Relaxed structures from a DFT study of CHCCHO adsorbed on Rh(100)

They can include metastable forms and reference structures, such as a clean host or a free molecule. Learned potentials proposed many of the starting structures, and made any amorphous part.

A slab (C3H2ORh80), relaxed in rev-vdW-DF2 with the first 48 atoms held:
86
Lattice="10.7803 0 0 0 10.7803 0 0 0 25" pbc="T T F"
Rh 0 0 6
Rh 2.695 0 6
Rh 5.39 0 6
Rh 8.085 0 6
Rh 0 2.695 6
Rh 2.695 2.695 6
Rh 5.39 2.695 6
Rh 8.085 2.695 6
Rh 0 5.39 6
Rh 2.695 5.39 6
Rh 5.39 5.39 6
Rh 8.085 5.39 6
Rh 0 8.085 6
Rh 2.695 8.085 6
Rh 5.39 8.085 6
Rh 8.085 8.085 6
Rh 1.347 1.347 7.906
Rh 4.043 1.347 7.906
Rh 6.738 1.347 7.906
Rh 9.433 1.347 7.906
Rh 1.347 4.043 7.906
Rh 4.043 4.043 7.906
Rh 6.738 4.043 7.906
Rh 9.433 4.043 7.906
Rh 1.347 6.738 7.906
Rh 4.043 6.738 7.906
Rh 6.738 6.738 7.906
Rh 9.433 6.738 7.906
Rh 1.347 9.433 7.906
Rh 4.043 9.433 7.906
Rh 6.738 9.433 7.906
Rh 9.433 9.433 7.906
Rh 0 0 9.811
Rh 2.695 0 9.811
Rh 5.39 0 9.811
Rh 8.085 0 9.811
Rh 0 2.695 9.811
Rh 2.695 2.695 9.811
Rh 5.39 2.695 9.811
Rh 8.085 2.695 9.811
Rh 0 5.39 9.811
Rh 2.695 5.39 9.811
Rh 5.39 5.39 9.811
Rh 8.085 5.39 9.811
Rh 0 8.085 9.811
Rh 2.695 8.085 9.811
Rh 5.39 8.085 9.811
Rh 8.085 8.085 9.811
Rh 9.431 1.349 11.724
Rh 1.341 1.354 11.712
Rh 4.046 1.363 11.729
Rh 6.746 1.359 11.711
Rh 9.429 4.045 11.727
Rh 1.346 6.738 11.731
Rh 6.737 6.725 11.733
Rh 9.431 6.742 11.737
Rh 1.346 9.429 11.726
Rh 4.043 9.433 11.72
Rh 6.756 9.408 11.702
Rh 9.44 9.424 11.733
Rh 1.365 4.029 11.755
Rh 6.707 4.022 11.771
Rh 4.039 4.056 11.75
Rh 4.041 6.753 11.754
Rh 10.758 0.003 13.543
Rh 5.505 10.76 13.534
Rh 8.101 10.777 13.539
Rh 2.594 0.041 13.609
Rh 2.651 2.713 13.631
Rh 5.404 2.665 13.639
Rh 8.09 2.69 13.556
Rh 10.766 2.696 13.551
Rh 0.001 5.395 13.554
Rh 2.684 5.418 13.562
Rh 5.393 5.4 13.569
Rh 8.083 5.39 13.557
Rh 0.015 8.082 13.557
Rh 8.073 8.079 13.556
Rh 2.727 8.137 13.664
Rh 5.362 8.112 13.658
C 4.154 10.424 14.943
C 4.062 8.997 15.047
O 3.929 2.072 15.212
C 3.498 0.805 15.464
H 4.03 8.498 16.031
H 2.787 0.746 16.301

A slab (C3H2ORh80), relaxed in rev-vdW-DF2 with the first 48 atoms held:
86
Lattice="10.7803 0 0 0 10.7803 0 0 0 25" pbc="T T F"
Rh 0 0 6
Rh 2.695 0 6
Rh 5.39 0 6
Rh 8.085 0 6
Rh 0 2.695 6
Rh 2.695 2.695 6
Rh 5.39 2.695 6
Rh 8.085 2.695 6
Rh 0 5.39 6
Rh 2.695 5.39 6
Rh 5.39 5.39 6
Rh 8.085 5.39 6
Rh 0 8.085 6
Rh 2.695 8.085 6
Rh 5.39 8.085 6
Rh 8.085 8.085 6
Rh 1.347 1.347 7.906
Rh 4.043 1.347 7.906
Rh 6.738 1.347 7.906
Rh 9.433 1.347 7.906
Rh 1.347 4.043 7.906
Rh 4.043 4.043 7.906
Rh 6.738 4.043 7.906
Rh 9.433 4.043 7.906
Rh 1.347 6.738 7.906
Rh 4.043 6.738 7.906
Rh 6.738 6.738 7.906
Rh 9.433 6.738 7.906
Rh 1.347 9.433 7.906
Rh 4.043 9.433 7.906
Rh 6.738 9.433 7.906
Rh 9.433 9.433 7.906
Rh 0 0 9.811
Rh 2.695 0 9.811
Rh 5.39 0 9.811
Rh 8.085 0 9.811
Rh 0 2.695 9.811
Rh 2.695 2.695 9.811
Rh 5.39 2.695 9.811
Rh 8.085 2.695 9.811
Rh 0 5.39 9.811
Rh 2.695 5.39 9.811
Rh 5.39 5.39 9.811
Rh 8.085 5.39 9.811
Rh 0 8.085 9.811
Rh 2.695 8.085 9.811
Rh 5.39 8.085 9.811
Rh 8.085 8.085 9.811
Rh 1.347 1.348 11.747
Rh 4.042 1.345 11.734
Rh 6.738 1.348 11.73
Rh 9.433 1.345 11.734
Rh 1.347 4.037 11.739
Rh 4.038 4.047 11.724
Rh 6.738 4.048 11.733
Rh 9.437 4.047 11.724
Rh 1.347 6.738 11.727
Rh 4.042 6.739 11.729
Rh 6.738 6.74 11.734
Rh 9.433 6.739 11.729
Rh 1.347 9.439 11.739
Rh 4.037 9.427 11.725
Rh 6.738 9.435 11.739
Rh 9.439 9.427 11.725
Rh 5.407 0.003 13.633
Rh 8.068 0.003 13.633
Rh 2.705 2.701 13.554
Rh 5.394 2.708 13.617
Rh 8.081 2.708 13.618
Rh 10.77 2.701 13.554
Rh 2.698 5.391 13.554
Rh 5.382 5.4 13.553
Rh 8.093 5.4 13.553
Rh 10.777 5.391 13.554
Rh 2.698 8.085 13.554
Rh 5.383 8.078 13.553
Rh 8.092 8.078 13.553
Rh 10.777 8.085 13.554
Rh 2.706 10.774 13.556
Rh 10.769 10.774 13.556
C 6.738 0.681 15.057
C 6.736 2.105 15.066
H 6.74 0.118 16.005
H 6.736 4.031 16.168
C 6.732 2.923 16.321
O 6.726 2.422 17.43

A slab (C3H2ORh80), relaxed in rev-vdW-DF2 with the first 48 atoms held:
86
Lattice="10.7803 0 0 0 10.7803 0 0 0 25" pbc="T T F"
Rh 0 0 6
Rh 2.695 0 6
Rh 5.39 0 6
Rh 8.085 0 6
Rh 0 2.695 6
Rh 2.695 2.695 6
Rh 5.39 2.695 6
Rh 8.085 2.695 6
Rh 0 5.39 6
Rh 2.695 5.39 6
Rh 5.39 5.39 6
Rh 8.085 5.39 6
Rh 0 8.085 6
Rh 2.695 8.085 6
Rh 5.39 8.085 6
Rh 8.085 8.085 6
Rh 1.347 1.347 7.906
Rh 4.043 1.347 7.906
Rh 6.738 1.347 7.906
Rh 9.433 1.347 7.906
Rh 1.347 4.043 7.906
Rh 4.043 4.043 7.906
Rh 6.738 4.043 7.906
Rh 9.433 4.043 7.906
Rh 1.347 6.738 7.906
Rh 4.043 6.738 7.906
Rh 6.738 6.738 7.906
Rh 9.433 6.738 7.906
Rh 1.347 9.433 7.906
Rh 4.043 9.433 7.906
Rh 6.738 9.433 7.906
Rh 9.433 9.433 7.906
Rh 0 0 9.811
Rh 2.695 0 9.811
Rh 5.39 0 9.811
Rh 8.085 0 9.811
Rh 0 2.695 9.811
Rh 2.695 2.695 9.811
Rh 5.39 2.695 9.811
Rh 8.085 2.695 9.811
Rh 0 5.39 9.811
Rh 2.695 5.39 9.811
Rh 5.39 5.39 9.811
Rh 8.085 5.39 9.811
Rh 0 8.085 9.811
Rh 2.695 8.085 9.811
Rh 5.39 8.085 9.811
Rh 8.085 8.085 9.811
Rh 1.349 1.34 11.724
Rh 4.04 1.341 11.725
Rh 9.435 1.347 11.721
Rh 6.733 1.357 11.725
Rh 4.047 4.046 11.727
Rh 6.747 4.046 11.725
Rh 9.439 4.04 11.717
Rh 1.331 4.054 11.745
Rh 1.353 6.735 11.748
Rh 4.051 6.74 11.741
Rh 6.733 6.735 11.741
Rh 9.438 6.737 11.735
Rh 4.038 9.429 11.737
Rh 6.719 9.445 11.706
Rh 9.433 9.432 11.723
Rh 1.326 9.399 11.77
Rh 8.082 0.047 13.538
Rh 0.001 2.673 13.549
Rh 5.388 2.688 13.549
Rh 8.085 2.693 13.546
Rh 2.708 5.378 13.549
Rh 5.384 0.005 13.551
Rh 10.779 0.008 13.556
Rh 2.7 2.689 13.551
Rh 0.014 5.322 13.627
Rh 5.375 5.353 13.563
Rh 2.719 8.082 13.567
Rh 10.762 8.099 13.633
Rh 8.092 8.251 13.597
Rh 2.696 10.777 13.557
Rh 8.087 5.323 13.651
Rh 5.413 8.049 13.668
C 7.848 6.81 15.018
O 10.268 6.592 15.219
C 6.723 7.617 15.164
C 9.011 6.144 15.496
H 6.496 8.132 16.11
H 8.974 5.412 16.313

A slab (C3H2ORh80), relaxed in rev-vdW-DF2 with the first 48 atoms held:
86
Lattice="10.7803 0 0 0 10.7803 0 0 0 25" pbc="T T F"
Rh 0 0 6
Rh 2.695 0 6
Rh 5.39 0 6
Rh 8.085 0 6
Rh 0 2.695 6
Rh 2.695 2.695 6
Rh 5.39 2.695 6
Rh 8.085 2.695 6
Rh 0 5.39 6
Rh 2.695 5.39 6
Rh 5.39 5.39 6
Rh 8.085 5.39 6
Rh 0 8.085 6
Rh 2.695 8.085 6
Rh 5.39 8.085 6
Rh 8.085 8.085 6
Rh 1.347 1.347 7.906
Rh 4.043 1.347 7.906
Rh 6.738 1.347 7.906
Rh 9.433 1.347 7.906
Rh 1.347 4.043 7.906
Rh 4.043 4.043 7.906
Rh 6.738 4.043 7.906
Rh 9.433 4.043 7.906
Rh 1.347 6.738 7.906
Rh 4.043 6.738 7.906
Rh 6.738 6.738 7.906
Rh 9.433 6.738 7.906
Rh 1.347 9.433 7.906
Rh 4.043 9.433 7.906
Rh 6.738 9.433 7.906
Rh 9.433 9.433 7.906
Rh 0 0 9.811
Rh 2.695 0 9.811
Rh 5.39 0 9.811
Rh 8.085 0 9.811
Rh 0 2.695 9.811
Rh 2.695 2.695 9.811
Rh 5.39 2.695 9.811
Rh 8.085 2.695 9.811
Rh 0 5.39 9.811
Rh 2.695 5.39 9.811
Rh 5.39 5.39 9.811
Rh 8.085 5.39 9.811
Rh 0 8.085 9.811
Rh 2.695 8.085 9.811
Rh 5.39 8.085 9.811
Rh 8.085 8.085 9.811
Rh 1.346 1.336 11.725
Rh 4.056 1.345 11.725
Rh 9.434 1.345 11.75
Rh 1.346 4.043 11.724
Rh 4.042 4.041 11.725
Rh 6.733 4.037 11.723
Rh 9.43 4.03 11.738
Rh 1.345 6.738 11.73
Rh 4.034 6.743 11.727
Rh 9.434 6.743 11.731
Rh 6.719 6.756 11.7
Rh 1.341 9.417 11.74
Rh 4.036 9.436 11.728
Rh 6.743 9.448 11.732
Rh 9.437 9.427 11.744
Rh 6.771 1.381 11.777
Rh 0.046 2.659 13.537
Rh 2.706 2.688 13.545
Rh 2.722 5.384 13.545
Rh 5.391 5.397 13.54
Rh 8.024 5.439 13.539
Rh 5.378 8.09 13.547
Rh 8.085 0.003 13.566
Rh 5.375 2.704 13.561
Rh 2.693 8.086 13.556
Rh 8.041 8.104 13.555
Rh 0.007 10.748 13.561
Rh 2.693 10.777 13.553
Rh 5.386 10.779 13.555
Rh 8.077 2.738 13.69
Rh 0.104 5.313 13.659
Rh 10.726 8.032 13.681
C 9.329 5.615 15.047
C 10.204 6.728 15.143
O 8.716 3.371 15.65
C 9.229 4.488 15.952
H 10.713 6.969 16.093
H 9.62 4.583 16.984

A slab (C3H2ORh80), relaxed in rev-vdW-DF2 with the first 48 atoms held:
86
Lattice="10.7803 0 0 0 10.7803 0 0 0 25" pbc="T T F"
Rh 0 0 6
Rh 2.695 0 6
Rh 5.39 0 6
Rh 8.085 0 6
Rh 0 2.695 6
Rh 2.695 2.695 6
Rh 5.39 2.695 6
Rh 8.085 2.695 6
Rh 0 5.39 6
Rh 2.695 5.39 6
Rh 5.39 5.39 6
Rh 8.085 5.39 6
Rh 0 8.085 6
Rh 2.695 8.085 6
Rh 5.39 8.085 6
Rh 8.085 8.085 6
Rh 1.347 1.347 7.906
Rh 4.043 1.347 7.906
Rh 6.738 1.347 7.906
Rh 9.433 1.347 7.906
Rh 1.347 4.043 7.906
Rh 4.043 4.043 7.906
Rh 6.738 4.043 7.906
Rh 9.433 4.043 7.906
Rh 1.347 6.738 7.906
Rh 4.043 6.738 7.906
Rh 6.738 6.738 7.906
Rh 9.433 6.738 7.906
Rh 1.347 9.433 7.906
Rh 4.043 9.433 7.906
Rh 6.738 9.433 7.906
Rh 9.433 9.433 7.906
Rh 0 0 9.811
Rh 2.695 0 9.811
Rh 5.39 0 9.811
Rh 8.085 0 9.811
Rh 0 2.695 9.811
Rh 2.695 2.695 9.811
Rh 5.39 2.695 9.811
Rh 8.085 2.695 9.811
Rh 0 5.39 9.811
Rh 2.695 5.39 9.811
Rh 5.39 5.39 9.811
Rh 8.085 5.39 9.811
Rh 0 8.085 9.811
Rh 2.695 8.085 9.811
Rh 5.39 8.085 9.811
Rh 8.085 8.085 9.811
Rh 1.351 1.343 11.727
Rh 4.045 1.339 11.741
Rh 6.734 1.352 11.737
Rh 9.426 1.35 11.725
Rh 4.04 4.037 11.748
Rh 9.425 4.042 11.724
Rh 1.359 4.059 11.745
Rh 1.345 6.732 11.717
Rh 4.043 6.732 11.735
Rh 6.737 6.737 11.723
Rh 9.432 6.735 11.721
Rh 1.35 9.423 11.724
Rh 4.04 9.437 11.74
Rh 9.443 9.438 11.725
Rh 6.75 9.452 11.706
Rh 6.704 4.064 11.77
Rh 10.773 0.002 13.549
Rh 2.683 2.682 13.549
Rh 10.758 5.389 13.549
Rh 8.132 8.088 13.538
Rh 10.778 8.085 13.547
Rh 2.658 0.014 13.562
Rh 8.09 0.006 13.55
Rh 5.387 2.67 13.567
Rh 8.082 2.694 13.557
Rh 10.774 2.691 13.551
Rh 2.628 5.376 13.626
Rh 5.405 5.408 13.633
Rh 8.093 5.392 13.556
Rh 2.628 8.083 13.649
Rh 5.555 8.078 13.598
Rh 5.354 10.757 13.669
C 4.114 8.322 15.019
O 3.892 5.903 15.22
C 4.921 9.447 15.165
C 3.445 7.16 15.496
H 5.437 9.672 16.111
H 2.712 7.198 16.311
